Computed values

tetragonal Hf$_{3}$C$_{2}$N (I4/mmm, no. 139), spin-orbit: if heavy / the Boltzmann equation for a metal (r2SCAN, scaled by Ziman's formula, with PBEsol's spin-orbit correction) / ρ$_{ph}$(77 K) from Ziman's formula (r2SCAN, with any SOC correction) 1.28 uOhm cm
tetragonal BaTc$_{2}$B$_{2}$ (I4/mmm, no. 139) / PBEsol / modulus of elasticity in shear 35 GPa / Young modulus 94 GPa
zinc-blende BeS (F-43m) / Boltzmann equation in r2SCAN / r2SCAN BTE coherent share of κ$_{lat}$ at room temperature 0.50 % / κ$_{L}$,max/κ$_{L}$,min at room temperature (r2SCAN, BTE) 1.00 / lowest principal lattice thermal conductivity at room temperature from the phonon Boltzmann equation with r2SCAN force constants 149.78 W m⁻¹ K⁻¹ / average frequency-normalised phonon linewidth at room temperature (Boltzmann transport, r2SCAN) 0.31 % / directionally averaged lattice contribution to the thermal conductivity at room temperature (DFT, r2SCAN) 150.0 W m⁻¹ K⁻¹
KNaSn2Cl6 (R3) / DD-r2SCANH with spin-orbit coupling / theoretical band-gap energy 5.14 eV
orthorhombic Au$_{2}$Cd$_{3}$ (Cmcm, no. 63) / r²SCAN / bulk elastic modulus 92 GPa
trigonal Sr$_{2}$B$_{3}$C$_{12}$PN$_{3}$ (P321, no. 150) / r²SCAN / modulus of elasticity in shear 82 GPa / Young modulus 197 GPa
rhombohedral FeGaAl$_{2}$O$_{6}$ (R3, no. 146) / r2SCAN+U / magnetic moment 0.00 Bohr magnetons per atom
pyroxmangite (MnSiO$_{3}$) / r2SCAN+U / percentage of the positive CTE contribution offset by negative-Grüneisen modes at room temperature (r2SCAN+U) 0.00 % / α$_{V}$/3 (r2SCAN+U, full QHA, 300 K) 6.9 10⁻⁶/K
monoclinic Tm$_{2}$O$_{2}$(O$_{2}$) (C2/m, no. 12) / r²SCAN / modulus of elasticity in shear 72 GPa / Young modulus 189 GPa
cinnabar CdTe (P3121) / HSE06+D3 / E$_{f}$ -0.41 eV per atom; vs measured: CdTe (F-43m): formation enthalpy = -93 kJ/mol
triclinic Ni$_{7}$GeO$_{12}$ (P1, no. 1) / r2SCAN+U / bulk elastic modulus 214 GPa
AgAuSe (Fddd) / r2SCAN+D4 / magnetic moment 0.00 Bohr magnetons per atom
triclinic HgGe$_{2}$Si$_{2}$O$_{7}$ (P$\bar{1}$, no. 2), start: r²SCAN / G0W0 from r2SCAN / minimum over k of E$_{c}$(k) − E$_{v}$(k) in r2SCAN-based G0W0 5.71 eV / smallest vertical gap minus band gap by single-shot GW on r2SCAN orbitals 0.15 eV
Pb3Cu8ZnO8 (P2) / r2SCAN+U / atomic volume 14.6 Å³ per atom
rhombohedral Li$_{16}$Cu$_{5}$Ge$_{5}$Te$_{3}$ (R3m, no. 160), wavelength: 633, thickness: 10 / r2SCAN, for the best-conducting or the mean polarisation / energy ħω_pl of the lowest plasma resonance (highest-conductivity or mean polarisation) 2.03 eV
monoclinic Cs$_{4}$ZnGa$_{2}$SnTe$_{8}$ (P2, no. 3) / r²SCAN / bulk elastic modulus 11 GPa
tetragonal CrF$_{2}$ (P4$_{2}$/mnm, no. 136) / r²SCAN / D$_{calc}$ 3.60 g cm⁻³ / decomposition energy (negative if stable) 104 meV per atom / atomization energy per atom 4.40 eV per atom; vs measured: CrF2 (P21/c): cohesive energy = 4.75 eV per atom (heats of formation); CrF2 (monoclinic, P21/c): density = 3.79 g/cm³
cubic CsTiBO$_{4}$ (F$\bar{4}$3m, no. 216) / r²SCAN / magnetic moment 0.00 Bohr magnetons per atom
Cd2Si2AsP3 (C2) / perturbation theory (r2SCAN) / electronic dielectric constant supplied to AMSET 10.0
CsPbSb (C2/m) / r²SCAN / D$_{calc}$ 5.90 g cm⁻³ / decomposition energy (negative if stable) -56 meV per atom / atomization energy per atom 2.49 eV per atom / DOS at the Fermi level 0.12 per eV per atom
Sr2TiTaO6 (Fm-3m) / r²SCAN / spin polarization P of the electric current (P < 0 for minority spin) 0.00 % / ω$_{p}$,min over all directions 3.54 eV / ħω_p (largest principal component) 3.54 eV / resistivity–MFP product 20.3 10⁻¹⁶ Ω m² / resistivity–mean free path product along the most favorable axis 20.3 10⁻¹⁶ Ω m² / resistivity–mean free path product along the least favorable axis 20.3 10⁻¹⁶ Ω m²
ZrNb7 (R-3m) / anisotropic Eliashberg theory in r2SCAN / Tc within anisotropic Migdal-Eliashberg theory at the r2SCAN level 20.4 K
tetragonal CsCuGeTe$_{3}$ (P4cc, no. 103) / HSE06 / magnetic moment 0.00 Bohr magnetons per atom
trigonal Ge$_{2}$As$_{2}$Se$_{5}$ (P$\bar{3}$m1, no. 164) / r2SCAN+D4 / modulus of elasticity in shear 25 GPa / Young modulus 63 GPa